{"formula": "Mo2SSe3", "sg": "P3m1", "case": "Cl substituting for S, 1 in 4", "xc": "r2SCAN+D3(BJ)", "computed largest eigenvalue gap in the neighborhood of the Fermi level [eV]": 0.613, "computed energy gap between occupied and unoccupied states [eV]": 0.000}
{"formula": "TiSi2O6", "sg": "C222", "case": "F substituting for O (next to 2 Si), 4.17% F", "xc": "DFT-LDA", "cell spin magnetic moment [μB]": 1, "largest local magnetic moment (spin contribution) [μB]": 0.256}
{"formula": "MoSi2-type Au₂Al", "xc": "DFT-LDA", "mean density of states in a window of roughly ±0.2 eV centred on EF [states/eV per atom]": 0.237, "average Fermi velocity [10⁵ m/s]": 11.54}
{"formula": "rhombohedral PdCuSi₂Ge₂", "sg": "R3m, no. 160", "xc": "PET-OMat-S (machine-learned potential)", "formation energy per atom [eV per atom]": -0.01}
{"formula": "D019 WCo3", "sg": "P63/mmc", "case": "(0001) surface, 6.1 Å film", "xc": "DFT (PBE)", "γ_surf [J m⁻²]": 2.73}
{"formula": "monoclinic Si₂GeN₄", "sg": "P2₁/m, no. 11", "case": "(010) facet, d_slab = 7.4 Å", "xc": "DFT (PBEsol)", "computed VBM–CBM gap [eV]": 1.07}
{"formula": "PbSiGe2", "sg": "P3m1", "case": "(11-20) surface, 6.3 Å film", "xc": "DFT-LDA", "mean density of states in a window of roughly ±0.2 eV centred on EF [states/eV per atom]": 0.546}
{"formula": "trigonal Ga₆N₅P", "sg": "P3m1, no. 156", "case": "O dopant on a N site (site 2 of 5), sublattice concentration 1/15", "xc": "r2SCAN meta-GGA", "a-axis lattice constant [Å]": 3.305, "unit-cell edge length c [Å]": 16.29, "average nearest-neighbor distance at the 4-coordinate dopant site [Å]": 2.069, "relative change in volume per atom [%]": 1.246}